The reaction Be (adatom) + Ga (top layer) → Be (top layer) + Ga (adatom) (incorporation of an adatom) on GaSb(110) surface without adsorbates (lateral cell area of 1.58 nm²) was studied in r²SCAN+rVV10 (remark: not checked against measurements; includes a rearrangement of the surface), where its incorporation energy, with negative values meaning that incorporation is favored equals -0.84 eV.
The reaction Mg (adatom) + Ga (top layer) → Mg (top layer) + Ga (adatom) (incorporation of an adatom) on GaAs(110) surface without adsorbates (lateral cell area of 1.35 nm²) was studied in rev-vdW-DF2//r²SCAN+rVV10 (remark: not checked against measurements), where its incorporation energy, with negative values meaning that incorporation is favored equals -0.37 eV.
Within RPBE//r²SCAN+rVV10, the reaction Be (adatom) + Ga (top layer) → Be (top layer) + Ga (adatom) (incorporation of an adatom) on clean GaP(110) (1.25 nm² cell) (remark: not checked against measurements) is found to have an energy of incorporation, negative if favored of -1.33 eV.
Within RPBE//r²SCAN+rVV10, the reaction N (adatom) + Si (top layer) → N (top layer) + Si (adatom) (incorporation of an adatom) on clean Si(001)-2×1, strained by +3.0% in its plane (2.51 nm² cell) (remark: not checked against measurements; a bare dimer is flat rather than buckled in some state; its electronic state is in doubt; on this stretched face a flat dimer may be lower) is found to have an incorporation energy, with negative values meaning that incorporation is favored of 0.26 eV.
Within rev-vdW-DF2//r²SCAN+rVV10, the reaction P (adatom) + Sb (top layer) → P (top layer) + Sb (adatom) (incorporation of an adatom) on GaSb(110) surface without adsorbates (lateral cell area of 1.58 nm²) (remark: not checked against measurements; includes a rearrangement of the surface) is found to have an incorporation energy, with negative values meaning that incorporation is favored of -0.27 eV.
The reaction N (adatom) + Sb (top layer) → N (top layer) + Sb (adatom) (incorporation of an adatom) on GaSb(110) surface without adsorbates (lateral cell area of 1.58 nm²) was studied in r²SCAN+rVV10 (remark: not checked against measurements; includes a rearrangement of the surface), where its incorporation energy, with negative values meaning that incorporation is favored equals -0.92 eV.